Simulation summary

| Crystal | System | Method | Remark | Quadrupole coupling C_Q of ⁶⁷Zn [MHz] | Field-gradient asymmetry η |
|---|---|---|---|---|---|
| InGaZnO$_{4}$ (amorphous) | Zn atom (neighbours O at 2.03, 2.04, 2.07 and 2.22 Å; H at 1.71 Å; nearest metal Zn at 3.08 Å; 1.71 Å from the defect) at interstitial H (charge -1; as H on metal; nearest metals Zn at 1.7 Å, In at 1.9 Å, Zn at 2.6 Å, Zn at 3.4 Å and Ga at 3.4 Å) | DFT-r2SCAN | such values missed their lab check; a learned potential made the glass; usually not the lowest form at this charge | 9.5 | 0.58 |